First-principles data

Q: What does LDA give for Ni₂CoRu (space group #216) (remark: doubtful: it includes the strain energy of another functional's geometry)?
A: The E_form is 0.34 eV per atom.

Task: estimate the LDA result for PbHfSr₂O₆ (space group #123) (remark: doubtful: it includes the strain energy of another functional's geometry).
Answer: E_form -2.84 eV per atom

Task: estimate the MACE-MPA-0 (machine-learned potential) result for GaAuSeTe (space group #123).
Answer: E_form -0.16 eV per atom

Task: estimate the revTPSS result for Ru₆ZrSrSi₄ (space group #191) (remark: doubtful: it includes the strain energy of another functional's geometry).
Answer: E_form -0.46 eV per atom

Task: estimate the r²SCAN+D3(BJ) result for GaInS₂ (space group #160) (remark: doubtful: it includes the strain energy of another functional's geometry).
Answer: E_form -0.77 eV per atom

Q: What does PET-OMat-S+D3(BJ) (machine-learned potential) give for Ga₃NSe₃ (space group #189)?
A: The E_form is -0.19 eV per atom.

Task: estimate the PBEsol result for NbTi₂ZrSi₈ (space group #38).
Answer: E_form -0.65 eV per atom

Task: estimate the revPBE result for ZrHf₃O₈ (space group #115) (remark: doubtful: it includes the strain energy of another functional's geometry).
Answer: E_form -3.21 eV per atom

Task: estimate the SevenNet-0 (machine-learned potential) result for Hf₂N₂O (space group #36).
Answer: E_form -2.05 eV per atom

Q: What does LDA give for In₂Zr₃La₃C₂ (space group #115) (remark: doubtful: it includes the strain energy of another functional's geometry)?
A: The E_form is -0.30 eV per atom.

Task: estimate the PBE result for HfZrSi2O8 (space group I-4m2).
Answer: E_form -3.10 eV per atom

Task: estimate the PBE result for Te3MoO12 (space group Im-3m) (remark: doubtful: it includes the strain energy of another functional's geometry).
Answer: E_form -0.64 eV per atom

Q: What does LDA give for VGaGe₂ (space group #160)?
A: The E_form is 0.17 eV per atom.

Q: What does PW91 give for BiPdLaSb (space group #129)?
A: The E_form is -0.85 eV per atom.

Q: What does PBE+U give for Co₂MnCs₂O₄ (space group #9)?
A: The E_form is -1.46 eV per atom.

Q: What does PBEsol give for LiYOTe (space group #156)?
A: The E_form is -1.86 eV per atom.

Task: estimate the PBE result for Cu₇InO₄ (space group #12).
Answer: E_form -0.41 eV per atom

Q: What does PET-MAD-S 1.6 (machine-learned potential) give for BaCdPF (space group P4/nmm)?
A: The E_form is -2.07 eV per atom.

Task: estimate the PBEsol result for SnZnBr₆ (space group #148).
Answer: E_form -0.78 eV per atom

Task: estimate the PBE+D3(BJ) result for NbWTe₄ (space group #11).
Answer: E_form -0.25 eV per atom

Q: What does SevenNet-l3i5 (machine-learned potential) give for NiMnV₂ (space group #123)?
A: The E_form is -0.19 eV per atom.

Task: estimate the r²SCAN+rVV10 result for NiPtMg₄Li₂ (space group #166) (remark: doubtful: it includes the strain energy of another functional's geometry).
Answer: E_form -0.35 eV per atom

Q: What does WC give for FeScLa₂O₆ (space group #6) (remark: doubtful: it includes the strain energy of another functional's geometry)?
A: The E_form is -3.04 eV per atom.

Q: What does MACE-MPA-0 (machine-learned potential) give for Al₆N₅P (space group #8)?
A: The E_form is -1.20 eV per atom.

Task: estimate the rSCAN result for HfTiSi₂ (space group #47) (remark: doubtful: it includes the strain energy of another functional's geometry).
Answer: E_form -0.47 eV per atom

Q: What does PBEsol give for Bi₂CuAgLi₄ (space group #160) (remark: doubtful: it includes the strain energy of another functional's geometry)?
A: The E_form is -0.33 eV per atom.

Q: What does rVV10 give for WS3 (space group P4/ncc) (remark: doubtful: it includes the strain energy of another functional's geometry)?
A: The E_form is -0.42 eV per atom.

Q: What does LDA give for Sn₂LaKO₆ (space group #123)?
A: The E_form is -2.52 eV per atom.

Task: estimate the optB88-vdW result for AlNb₆Sb (space group #200) (remark: doubtful: it includes the strain energy of another functional's geometry).
Answer: E_form -0.13 eV per atom

Task: estimate the LDA result for In₂Ga₃P₅ (space group #160).
Answer: E_form -0.31 eV per atom

Q: What does LDA give for HfZrO₄ (HZO) (space group #65)?
A: The E_form is -3.87 eV per atom.

Q: What does PBEsol give for IrSbS (space group Pmn21) (remark: doubtful: it includes the strain energy of another functional's geometry)?
A: The E_form is -0.49 eV per atom.